Calculated properties

| formula | symmetry | theory | closest atom–atom distance [Å] |
|---|---|---|---|
| monoclinic Mg3Y4Ru2 | P2/m, No. 10 | r²SCAN | 2.462 |